r²SCAN run on LiSr2ScB4O10 [P2_1/c] finished: bulk modulus = 92 GPa
r²SCAN run on Ti11Fe25Ge12 [P4/mmm] finished: bulk modulus = 233 GPa
r²SCAN run on Tl2Ti2O7 [P2_1/c] finished: bulk modulus = 151 GPa
r²SCAN run on Rb7Th2Se9 [P2/m] finished: bulk modulus = 22 GPa